First-principles data

* wurtzite AlN, Y_Al–Mg_Al center, charge +1, spin 1, about C1 symmetry, nucleus: N with 2 Al at 1.88 to 1.91 Å, 1 Mg at 2.10 Å and 1 Y at 2.19 Å, with the most spin: PBEsol on HSE06 geometries isotropic ¹⁴N hfcc 9.14 MHz, dipolar hyperfine coupling T of ¹⁴N (A∥ = A_iso + 2T) 10.7 MHz, ¹⁴N quadrupole coupling constant e²qQ/h 2.84 MHz, net unpaired spin inside the atomic Voronoi polyhedron 0.538 electrons